[r²SCAN] W5Si3 (pentatungsten trisilicide) (P4/nmm, No. 129): ΔHf = -0.17 eV per atom [lab value: W5Si3 (I4/mcm): formation enthalpy = -188 kJ/mol (298 K)]
[HSE06] Zn4Ga3Al5O16 (R32): ΔHf = -2.43 eV per atom
[r²SCAN] Li3Ti3Ta5Ir8Si8 (Amm2), (021) surface (remark: may be polar): surface energy σ = 2.09 J m⁻²
[HSE06] Al2S3 (aluminum sulfide) (R-3c, No. 167): cell volume per atom = 17.1 Å3/atom
[r²SCAN] Ca3Cu2Al2O5S2 (I4/mmm), (103) surface: surface energy σ = 1.03 J m⁻²
[r²SCAN] FePt4 (I4/m, No. 87), (121) slab: surface energy σ = 1.64 J m⁻²
[r²SCAN+rVV10] PaCo2 (P-3m1) (remark: the magnetic order is undecided): maximum on-site magnetic moment = 1.22 Bohr magnetons, magnetisation μ0M = 0.29 T, magnitude of the spin polarization at the Fermi level = 25 %
[r²SCAN+rVV10] GdZn2CoN16H32Cl8 (P2/m, No. 10): cell volume per atom = 9.6 Å3/atom